Computed values

ZnLa2O2 (space group I4/mmm) by DFT-r2SCAN => relative width of the superconducting gap distribution on the Fermi surface in r2SCAN, with any spin-orbit coupling correction 62 %, clean-limit λL (r2SCAN, SOC-corrected where applicable) 75 nm, coherence length ξ of the defect-free superconductor from r2SCAN, with any correction for spin-orbit interaction 94 nm, λ⟨ω²⟩ 321 meV², logarithmic moment ω_log of the Eliashberg spectral function at the r2SCAN level, after any spin-orbit correction 12.3 meV
HfTiPt4Zn2 (space group P4/mmm) by DFT-PBEsol => magnetic moment 0.0 μB/atom
Mg2Au (space group P4/nmm) by DFT-r2SCAN => photon-energy span of the hyperbolic band 0.00 eV, C* (CIE L*C*h) 2, CIE L* 91, a* 2, b* component in CIE L*a*b* color space 0.0, minimum plasma energy over polarizations 7.10 eV
Si2C5 (space group Pna21) by DFT-r2SCAN => bulk modulus B 31 GPa
TaNi2Bi3O9 (space group P3c1), temperature: 300 by Boltzmann equation in PET-OMat, on a structure that the potential relaxed and DFT didn't (remark: without scattering by spins) => average phonon thermal conductivity at 300 K from Boltzmann transport with an ML potential 1.69 W/(m·K), MLIP-BTE lattice thermal conductivity κL in the best-conducting direction at 300 K 2.00 W/(m·K), lowest directional lattice thermal conductivity at 300 K from the Boltzmann transport equation with a machine-learning interatomic potential 1.54 W/(m·K), highest-to-lowest directional ratio of lattice thermal conductivity κl at 300 K obtained by solving the BTE with a machine learning potential (MLP) 1.30, average lattice thermal conductivity without isotope scattering at 300 K from the Boltzmann transport equation with a machine-learned interatomic potential 1.72 W/(m·K), κ_lat (a axis, 300 K, MLIP-BTE) 1.54 W/(m·K)
Bi2SrO6 (space group P-31m) by r²SCAN+rVV10 => E_form -1.5 eV/atom
CaLi2SiTe4 (space group I-42m) by r²SCAN+rVV10 => bulk modulus B 30 GPa
Hf3C2O (space group P-3m1) by DFT-r2SCAN => E_form -1.6 eV/atom
Ta3B4 (space group Immm), spin-orbit: if heavy by the Boltzmann equation for a metal (r²SCAN, scaled by Ziman's formula, with PBEsol's spin-orbit correction) => phonon contribution to the resistivity at 77 K from Ziman's formula with the r2SCAN functional and any spin-orbit coupling (SOC) correction 1.19 micro-ohm cm
ReWB (space group Ima2) by DFT-r2SCAN => bulk modulus B 376 GPa
Al4Si3N8 (space group R3m) by DFT-HSE06 => average volume per atom 10 Å^3/atom
BeSiB2P4 (space group I-4) by DFT-r2SCAN => density ρ 2.71 g/cm³, E_hull (compound itself excluded from the hull) 84 meV/atom, E_coh per atom 4.68 eV/atom
BaCu2O4 (space group I41/a), temperature: 300 by Boltzmann equation in PET-MAD, on a structure that the potential relaxed and DFT didn't => average phonon thermal conductivity at 300 K from Boltzmann transport with an ML potential 6.23 W/(m·K), MLIP-BTE lattice thermal conductivity κL in the best-conducting direction at 300 K 6.48 W/(m·K), lowest directional lattice thermal conductivity at 300 K from the Boltzmann transport equation with a machine-learning interatomic potential 5.72 W/(m·K), highest-to-lowest directional ratio of lattice thermal conductivity κl at 300 K obtained by solving the BTE with a machine learning potential (MLP) 1.13, average lattice thermal conductivity without isotope scattering at 300 K from the Boltzmann transport equation with a machine-learned interatomic potential 6.26 W/(m·K), mean ratio of phonon linewidth to phonon frequency at 300 K from the Boltzmann equation with MLIP force constants 1.99 %
PdBa2F6 (space group Cmce) by r²SCAN+rVV10 => E_form -3.3 eV/atom
In3Se4 (space group R-3m), wavelength: 633, thickness: 10 by r²SCAN, for the best-conducting or the mean polarisation (remark: above a zero of ε1 at 1.21 eV that is too damped to count) => lowest plasmon energy (best-conducting or mean polarization) 15.42 eV
Bi4Sn4MgY4Li3 (space group P-42m) by r²SCAN+rVV10 => bulk modulus B 52 GPa